Calculated properties

formula  space group  system  functional  calculated band gap [eV]  experiment
CsHSe  P21/m, monoclinic  -  HISS  4.1  -
SnReSSe3  Pm, monoclinic  -  HSE06 hybrid DFT  0.0  -
UCu2P2O10  C2/m, monoclinic  +3% biaxial strain in the (010) plane  HSE03  3.5  -
RhCu7  Fm-3m, cubic  +2% biaxial strain in the (001) plane  r2SCAN meta-GGA  0.0  -
BaFeSeO6  C2  spins 90° spiral  HSE06 hybrid DFT  3.4  -
HgMoIr2  P4/mmm, tetragonal  -  HSE06 hybrid DFT  0.0  -
MgSc2SnO6  P-3m1  -  evGW0@r2SCAN  2.9  -
NiRhAl2  Imm2, orthorhombic  -  DFT-LDA  0.0  -
CoPtCuAl3  Cmmm, orthorhombic  -  DFT (PBEsol)  0.0  -
chalcopyrite zinc silicon arsenide  -  -  GW (G0W0 from HSE06)  1.9  band gap = 1.7 eV (chalcopyrite, 300 K, direct)
ScGaTa2O8  Cm  -  HSE06 hybrid DFT  5.4  -
C22H24S2  P-1, triclinic  at 1.5 GPa  optB88-vdW  2.6  -
CaZn2O3  Immm  at 5 GPa  B3LYP  3.5  -
HfPtMn  I4mm  -  HISS  0.0  -
Pd3Ta2S8  P-3m1, trigonal  -  rVV10  0.9  -
VRhTe  F-43m, cubic  -  DFT-LDA  0.0  -